First-principles data

rev-vdW-DF2 predicts that MoOI$_{2}$ on Mo(111) (remark: this method missed its lab check; a bond is so stretched that an adsorbate may be little more than its pieces) has an adsorption energy (negative if bound) of -7.35 eV and a formation energy (against Mo(s), HI(g), H2O(g) and H2(g)) of -6.40 eV.